Crystal & Space group & Method & Result \\
\hline
Hf$_5$CP$_4$ & #166 & MACE-MPA-0 (machine-learned potential) & elastic constant C44 109.8 GPa; Poisson's ratio (Hill average) 0.254; longitudinal speed of sound in a polycrystal 4.910 km/s; transverse speed of sound in a polycrystal 2.818 km/s; elastic Debye temperature 365.9 K \\
BiSb$_5$Te$_6$ & #156 & PET-OMAD-S+D3(BJ) (machine-learned potential) & elastic constant C44 43.70 GPa \\